Simulation summary

According to HSE06, the H(i)–Zn(Al) complex in sapphire (aluminum(III) oxide) (total magnetization (μB): 2 for q = +2, 1 for q = +1) (remark: it has rearranged away from the named sites) has a (+1/+2) thermodynamic transition level above the valence band edge of 0.39 eV and a (+1/+2) thermodynamic transition level below the conduction band edge of 7.72 eV.